Task: estimate the r2SCAN meta-GGA result for Ti<sub>2</sub>Mn<sub>2</sub>Co<sub>2</sub>GeSi (P-4m2).
Answer: volume 11.7 Å³ per atom